First-principles data

amorphous Si–Te (22 at.% Si and 78 at.% Te)
functional: r2SCAN with HSE06's shift
remark: a learned potential made the glass
refractive index at 1550 nm: 3.463

amorphous Sn–Ge–Te–Se (11 at.% Sn, 30 at.% Ge, 29 at.% Te and 30 at.% Se)
functional: r2SCAN with HSE06's shift
remark: a learned potential made the glass
refractive index at 1550 nm: 3.923

amorphous Sb36Ge26Te38
functional: r2SCAN with HSE06's shift
remark: a learned potential made the glass
refractive index at 1550 nm: 5.193

amorphous Ge–As–S (6 at.% Ge, 15 at.% As and 79 at.% S)
functional: r2SCAN with HSE06's shift
remark: a learned potential made the glass
refractive index at 1550 nm: 2.188